Within r²SCAN, Ba$_3$Sn$_2$TiO$_9$ (#123) (+0.8% isotropic strain within the (100) plane) is found to have an electron effective mass of 0.26 electron masses.
Within r²SCAN, a sheet of VReSe$_4$ is found to have an electron effective mass of 0.62 electron masses.